Calculated properties

Hf3Ge3N8 [C2], gallium substitutional on germanium (Ga(Ge)) (site 1 of 2), 1 in 6 | BEEF-vdW | cell spin magnetic moment: 0.999 μB | maximum spin magnetic moment on a single atom: 0.158 μB
Sn2GeS2Se4 [C2/m], bismuth substitutional on tin (Bi(Sn)), 1 in 6 | LDA (remark: doubtful) | cell spin magnetic moment: 0.002 μB | maximum spin magnetic moment on a single atom: 0.000 μB
MgCa5S6 [C2/m], indium substitutional on calcium (In(Ca)) (site 1 of 3), 20% In | PBEsol+SOC (remark: doubtful) | cell spin magnetic moment: 0.326 μB | maximum spin magnetic moment on a single atom: 0.101 μB | magnitude of the largest atomic orbital magnetic moment: 0.000 μB
Ga8Te3Se4S [P1], arsenic substitutional on tellurium (As(Te)) (site 1 of 3), 1 in 6 | LDA (remark: doubtful) | cell spin magnetic moment: 0.000 μB | maximum spin magnetic moment on a single atom: 0.000 μB
delafossite silver indium oxide, antimony substitutional on silver (Sb(Ag)), 1 in 7 | r²SCAN | cell spin magnetic moment: 2 μB
HfTe3 [P21/m], V substituting for Hf, 1 in 8 | r²SCAN (remark: doubtful) | cell spin magnetic moment: 0.926 μB
AlGaBN3 [P21], neutral aluminum vacancy (V(Al)), 36-atom cell | GGA-PBEsol (remark: doubtful: the cell isn't fully relaxed) | cell spin magnetic moment: 3 μB | maximum spin magnetic moment on a single atom: 0.434 μB
RaB2SnO6 [R-3], N substituting for O, 1 in 18 | r2SCAN+D3(BJ) | cell spin magnetic moment: 1 μB | maximum spin magnetic moment on a single atom: 0.509 μB